compound	space group	method	shear modulus [GPa]	Young's modulus [GPa]
Rb3Cr2Se4	C2/c	r2SCAN+rVV10	10	27